DFT results

With r²SCAN, we obtain for InRhTeO6 [P-31c, no. 163] a n(Te 5s) per atom summed over filled states of 0.8, a centre of gravity of the occupied Te 5s states with respect to the top of the valence band of -10.56 eV, a n(Te 5p) per atom summed over filled states of 1.2, a centre of gravity of the occupied Te 5p states with respect to the top of the valence band of -6.81 eV, a n(O 2p) per atom summed over filled states of 4.9 and a centre of gravity of the occupied O 2p states with respect to the top of the valence band of -4.07 eV.